First-principles data

* orthorhombic MoF6 (011) surface: r²SCAN+rVV10 specific surface energy 0.13 J m⁻²
* In4SbS8 (210) surface (F-43m): r²SCAN+rVV10 specific surface energy 0.35 J m⁻²
* WBi14O24 (-111) surface (P1): r2SCAN specific surface energy 0.25 J m⁻²
* W4Nb3La7O30 (010) surface (P-1): r2SCAN specific surface energy 0.57 J m⁻²
* BaB6 (100) surface (Pm-3m): r2SCAN specific surface energy 2.45 J m⁻²
* Al3Sc2 (101) surface (Fdd2): r2SCAN specific surface energy 1.41 J m⁻²
* ZnNi4La2Si3 (102) surface (P-4m2), no spin: r2SCAN specific surface energy 1.42 J m⁻²
* hexacelsian (Al2BaSi2O8) (P-3), (0001) surface: r2SCAN (remark: may be polar) specific surface energy 2.13 J m⁻²
* NaSn4Te5 (Immm), (105) surface: r²SCAN+rVV10 specific surface energy 0.30 J m⁻²
* Ni4TiSc3 (104) surface (P4/mmm), no spin: r2SCAN specific surface energy 1.54 J m⁻²
* GaPr3Te2 (010) surface (Fddd): r²SCAN+rVV10 specific surface energy 0.72 J m⁻²
* CaZn4Te5 (I-4m2), (100) surface: r²SCAN+rVV10 specific surface energy 0.42 J m⁻²
* CoAl6 (Cmcm), (101) surface, no spin: r²SCAN+rVV10 specific surface energy 1.15 J m⁻²
* Pd6Ca5Ge6 (211) surface (Im-3m): r2SCAN specific surface energy 1.20 J m⁻²
* LaOS (310) surface (Cmce): r2SCAN specific surface energy 0.81 J m⁻²
* Ga2Cu3Ca (30-31) surface (P6/mmm): r2SCAN specific surface energy 1.12 J m⁻²
* Ca5Ge3O11 (101) surface (P-1): r2SCAN specific surface energy 0.89 J m⁻²
* AlFe2Dy (10-11) surface (P-3m1): r2SCAN specific surface energy 1.62 J m⁻²
* C15 Al2Y (100) surface: r2SCAN specific surface energy 1.47 J m⁻²
* Al3Hf5C (10-12) surface (P63/mcm): r2SCAN specific surface energy 2.09 J m⁻²
* Sb3Te2 (R-3m), (01-12) surface: r2SCAN specific surface energy 0.10 J m⁻²
* Zn4Ge2O7(O3) (Imm2), (110) surface: r2SCAN specific surface energy 0.96 J m⁻²
* Mg5ZnO6 (C2/m), (131) surface: r²SCAN+U specific surface energy 1.05 J m⁻²
* AlNa3As2 (010) surface (Ibam): r²SCAN+rVV10 specific surface energy 0.40 J m⁻²
* ZnPdDy (10-10) surface (P-62m): r2SCAN specific surface energy 1.32 J m⁻²
* Cd2Ge2AsP3 (C2), (30-1) surface: r2SCAN specific surface energy 0.70 J m⁻²
* ZnTi3O (110) surface (Pm-3m): r2SCAN specific surface energy 1.94 J m⁻²
* 3R-TaS2 (R3m), (0001) surface: r²SCAN+rVV10 specific surface energy 0.19 J m⁻²
* Sc2ZrCo9 (R-3m), (11-26) surface: r2SCAN specific surface energy 2.16 J m⁻²
* Cd2HgS3 (101) surface (Cc): r²SCAN+rVV10 specific surface energy 0.51 J m⁻²
* M'-type TaGdO4 (11-1) surface: r2SCAN specific surface energy 0.92 J m⁻²
* BaV2O6 (C222), (001) surface: r2SCAN (remark: may be polar) specific surface energy 1.68 J m⁻²